First-principles data

compound & case & functional & remark & Cl 2p3/2 core-level binding energy (CLBE, from the surface's pre-adsorption vacuum level, aligned to one measured peak) [eV] \\
\hline
β-Si$_3$N$_4$(0001) slab with 6.0 F and 6.0 NH per nm² on its surface & Cl atom (bonded to Al; one of 3 alike) of intact adsorbed AlCl3, surface coverage 0.67 nm⁻² & r2SCAN ΔSCF on r2SCAN+rVV10 geometries & its lab check passed, but had no case like this & 204.62 \\
chlorinated rutile TiO2(110), with 2.6 terminal Cl and 2.6 bridging Cl per nm² & surface Cl atom (bonded to Cl and Ti; 0.2 Å above the adsorbate-free surface's top heavy atom) beside reacted F2 (split into 2 × F (on Ti)), surface coverage 0.87 nm⁻² & r2SCAN ΔSCF on r2SCAN+rVV10 geometries & its lab check passed, but had no case like this; other products may be lower; less sure, as electrons probably drifted into a level that the hole pulls down & 205.61 \\
bare GaN(10-10) & Cl atom (in AlCl2; bonded to Al, and to Ga of the surface) of reacted AlCl3 (split into AlCl2 (on Ga and N) and Cl (on Ga)), coverage 1.01 per nm² & HSE06 ΔSCF on r2SCAN+rVV10 geometries & its lab check passed, but had no case like this; other products may be lower & 204.56 \\
hydroxylated α-cristobalite SiO$_2$(101) (single silanols, 4.9 OH/nm²) & Cl atom (in Cl3HMoO2; bonded to Mo; accepting 2 H bonds from O; one of 2 alike) of the adsorbed product of the step O-MoCl4* + H2O2 → O-MoCl3(OOH)* + HCl (earlier: MoCl5 binds at O-H and loses Cl as HCl), surface coverage 0.61 nm⁻² & r2SCAN ΔSCF on r2SCAN+rVV10 geometries & its lab check passed, but had no case like this; the product may have lower forms & 204.60 \\